* Cd2Au2InSn (space group P-4m2): PET-OMat-S (machine-learned potential) V/N 24 Å^3/atom
* In2PSb (space group P1), Ge incorporated on the Sb sublattice (Ge(Sb)) (site 2 of 2), 1 in 9: PET-OMAD-S (machine-learned potential) energy of substitution 0.7 eV
* infinite-layer CaCuO2, Mg incorporated on the Cu sublattice (Mg(Cu)), 12.5% Mg: rMS-RPBEl density of states within about 0.4 eV of the Fermi energy 0.159 states/eV per atom
* ZrTiAg (space group Cm): vdW-DF-C09 density of states within about 0.4 eV of the Fermi energy 0.886 states/eV per atom
* Hf3AlN (space group Cmcm), Se incorporated on the N sublattice (Se(N)), 1 in 6: GAM (remark: doubtful: it includes the strain energy of another functional's geometry) energy of substitution 3.4 eV
* ScS (space group P63/mmc), (11-20) surface, 9.0 Å film: BEEF-vdW (remark: doubtful: it includes the strain energy of another functional's geometry) E_surf 1.1 J/m^2
* MnRhCl6 (space group C2), sheet, 1 layer: r2SCAN electron affinity χ 6.5 eV
* CrCoAl5 (space group P4/mmm), neutral Al vacancy (V(Al)) (12-fold site), 28-atom cell, from the pure elements: SevenNet-0 (machine-learned potential) formation energy 0.9 eV
* TaAu4 (space group C2/m): v2-sregTM density of states within about 0.4 eV of the Fermi energy 0.655 states/eV per atom
* Nb2Mo2Co3 (space group P3m1): LDA (remark: doubtful) density of states within about 0.4 eV of the Fermi energy 1.041 states/eV per atom
* GaB2P3 (space group Imm2): HSE06 theoretical smallest valence-to-conduction band gap at the same k-point 1.464 eV, hole conductivity effective mass (directional harmonic mean) 0.282 m_0
* barium metastannate (11-20) surface (space group R-3), 5.7 Å film: HSE12 E_vac − E_VBM 6.6 eV [observed: BaSnO3 (Pm-3m): ionisation energy 7.01 eV]
* AuNi5Se8 (space group I-4m2), Te substituting for Se (next to 1 Au and 3 Ni), 1 in 16: r2SCAN density of states within about 0.4 eV of the Fermi energy 0.601 states/eV per atom
* NiAu2Zn3 (space group P4/mmm): HISS theoretical band gap E_g 0.0 eV
* Ta5Mn4Rh (101) surface (space group P4/mmm), 11.8 Å film: HSE06 density of states within about 0.2 eV of the Fermi energy 0.349 states/eV per atom, spin polarisation of the electronic states near the Fermi level 6.55 %, largest atomic spin magnetic moment 4.326 Bohr magnetons
* Cd4S3Te (space group Cm): PBEsol electron band mass 0.08 m_0
* Hf2ZrC2N (space group P-3m1), neutral N antisite on the C site (N(C)), 24-atom cell, from the pure elements: mBEEF (remark: doubtful: it includes the strain energy of another functional's geometry) formation energy -1.7 eV
* GeSi5 (010) surface (space group P2_1/m), 7.7 Å film, hydrogen-capped: HSE03 electron affinity χ 3.3 eV
* Ag2InBSe4 (space group I-4), Ga incorporated on the In sublattice (Ga(In)), 1 in 4: PBEsol energy of substitution -0.2 eV
* tetradymite-type Sb2SeTe2 (space group R-3m), W incorporated on the Sb sublattice (W(Sb)), 1 in 14: rVV10 (remark: doubtful: the moment doesn't fit the electron count, so bands are partly filled on this k-mesh) total spin magnetic moment of the cell 2.75 Bohr magnetons, largest atomic spin magnetic moment 1.586 Bohr magnetons
* Ni4Pt4Cu (space group I4/mmm): AM05 (remark: doubtful: it includes the strain energy of another functional's geometry) enthalpy of formation 0.0 eV atom⁻¹
* Rb2CuAuI2Br4 (space group Fmmm): PET-OMat-S (machine-learned potential) max. Γ phonon freq. (computed cell) 296.6 cm-1
* Hf2Ni2Zn3 (space group C2/m): PBEsol density of states within about 0.2 eV of the Fermi energy 0.561 states/eV per atom
* disilver selenide (010) surface (space group Pnma), 9.6 Å film: HISS+SOC E_vac − E_VBM 6.2 eV
* Ni2CuAl4 (space group R3m), neutral Ni vacancy (next to 6 Al and 6 Ni), 28-atom cell, from the pure elements: PET-OMat-S (machine-learned potential) formation energy 1.6 eV
* PbCdBr2I2 (space group C2/m), sheet, 3 layers: PBEsol+D3(BJ) electron band mass 0.39 m_0
* ScZrN2 (space group R-3m), (11-20) surface, 8.0 Å film: HSE06 (remark: doubtful) density of states within about 0.2 eV of the Fermi energy 0.311 states/eV per atom
* Ni2Pd4AgBi (space group P4/mmm): r2SCAN+rVV10 V/N 15 Å^3/atom
* Ag2Cu7 (space group I4/mmm): MEAM (force field) (remark: doubtful: it relaxed to a cell whose proportions differ from the given one's by over 8%; without LO-TO splitting) ω_max(Γ) 223 cm-1
* ZrS (space group P4/nmm), Pd substituting for Zr, 1 in 16: HSE06 (remark: doubtful: the cells may differ in a second way, such as a distortion that only some of them made, so their differences needn't come from the stated change) energy of substitution 0.9 eV
* HfV2B6 (space group P6/mmm), (10-10) surface, 4.6 Å film: r2SCAN E_surf 3.7 J/m^2
* Ti4ZnGeC2 (space group P-6m2): PET-MAD-S 1.6 (machine-learned potential) (remark: without LO-TO splitting) ω_max(Γ) 635 cm-1